| Formula | Space group | Theory | Formation energy [eV/atom] |
|---|---|---|---|
| ordered YSc0.5Ga0.5N2 | Pmmm, No. 47 | DFT (PBEsol) | -1.3 |